| compound | system | functional | remark | result |
|---|---|---|---|---|
| one In atom on a free-standing trigonal-prismatic (1H) MoSe$_2$ monolayer with two adjacent Se top-bottom pairs missing | at the transition state for passing through | r²SCAN+rVV10 | - | normal distance to the central plane of the 2D layer 0.00 angstrom; Bader charge on the In atom 0.49 e; Hirshfeld moment on In 0.06 μ_B; total spin moment of the cell 1 μ_B; shortest In–Mo interatomic distance 2.50 angstrom; structural deformation energy of the sheet 1.03 eV |
| initially bare amorphous Al2O3, after replacing 9.9 O per nm² by 2 F each | reaction O(surface) + 2 HF(g) → 2 F(surface) + H2O(g), 1.11 nm² cell | rev-vdW-DF2//r²SCAN+rVV10 | not checked against measurements; a rebuilt layer, which a real surface needn't reach; one patch of a glass that a learned potential made; the slab may be too thin | mean differential reaction energy over the range from zero to this coverage -1.66 eV; mean energy of reaction for raising the coverage from 7.2 per nm² to this value -1.29 eV |